Task: estimate the DFT (r2SCAN) result for the (130) surface of LiO3 in Imm2 (ending in O over LiO).
Answer: E_surf 0.35 J m⁻²

Q: What does DFT (r2SCAN) give for thenardite-type cadmium orthosilicate(001) (terminated by 2 O over Cd2Si)?
A: The E_surf is 0.96 J m⁻².

Task: estimate the DFT (r2SCAN) result for Hg2Y(10-10) in #191 (terminated by Hg over Y).
Answer: E_surf 1.14 J m⁻²

Task: estimate the r²SCAN+U result for spinel manganese gallate(100) (terminated by half a plane of Mn over 2 O).
Answer: E_surf 1.31 J m⁻²

Q: What does DFT (r2SCAN) give for the (10-2) surface of Gd(SO4)(OH) in P21/c (ending in O over O and H)?
A: The E_surf is 0.31 J m⁻².

Q: What does DFT (r2SCAN) give for Ni7Zr2(001) in #12 (terminated by 2 Ni over Zr)?
A: The E_surf is 2.38 J m⁻².

Task: estimate the r²SCAN+rVV10 result for monoclinic germanium arsenide(20-1) in #12 (terminated by As over 2 As).
Answer: E_surf 0.17 J m⁻²

Q: What does DFT (r2SCAN) give for AlY2(101) in #62 (terminated by Al over Y and 2 Y)?
A: The E_surf is 1.20 J m⁻².

Task: estimate the r²SCAN+U result for the (111) face of serrabrancaite (MnPO4·H2O) (terminated by O over O).
Answer: E_surf 0.70 J m⁻²

Task: estimate the r²SCAN+rVV10 result for Bi2Y6SbTe3(001) in #12 (terminated by half a plane of Te over Y and Bi).
Answer: E_surf 1.21 J m⁻²

Task: estimate the DFT (r2SCAN) result for SnO5S(110) in #15 (terminated by O over OS).
Answer: E_surf 0.45 J m⁻²

Q: What does DFT (r2SCAN) give for full-Heusler MnNi2Sb(100) (terminated by half a plane of MnSb over 2 Ni)?
A: The E_surf is 1.42 J m⁻².

Task: estimate the DFT (r2SCAN) result for chalcopyrite zinc tin phosphide(110) in #122 (terminated by P over ZnSn).
Answer: E_surf 0.83 J m⁻²

Task: estimate the r²SCAN+U result for NiLa2O4(110) in #64 (terminated by half a plane of Ni over La).
Answer: E_surf 1.17 J m⁻²

Task: estimate the r²SCAN+U result for V3SrO7(100) in #62 (terminated by 2 O over O).
Answer: E_surf 0.76 J m⁻²

Q: What does r²SCAN+rVV10 give for alpha-iodic acid(001) (terminated by O over O)?
A: The E_surf is 0.51 J m⁻².

Task: estimate the DFT (r2SCAN) result for Au2CaSi2(101) in #139 (terminated by half a plane of Ca over Au).
Answer: E_surf 0.93 J m⁻²

Q: What does DFT (r2SCAN) give for Mn5Si3-type Zr5Si3(10-11) in #193 (terminated by half a plane of Zr over Si)?
A: The E_surf is 2.07 J m⁻².

Q: What does DFT (r2SCAN) give for the (100) surface of AlZrSbO6 in P42nm (ending in 3 O over AlZrSb)?
A: The E_surf is 1.39 J m⁻².

Task: estimate the DFT (r2SCAN) result for Zn2PtSc(010) in #59 (terminated by half a plane of ScPt over Zn).
Answer: E_surf 1.46 J m⁻²

Task: estimate the DFT (r2SCAN) result for Y3Si(001) in #62 (terminated by Si over Y).
Answer: E_surf 1.25 J m⁻²

Task: estimate the r²SCAN+U result for the (11-20) surface of Ba2NiTeO6 in R-3m (ending in 2 O over Ba2NiTeO2).
Answer: E_surf 0.97 J m⁻²

Q: What does DFT (r2SCAN) give for germanium-III(001) (terminated by Ge over Ge)?
A: The E_surf is 1.13 J m⁻².
Experiment gives Ge (Fd-3m) a surface energy of 1.06 J/m² ({111} implied).

Task: estimate the DFT (r2SCAN) result for the (01-15) surface of Zr2Al4C5 in R-3m (ending in Al over 2 C).
Answer: E_surf 1.71 J m⁻²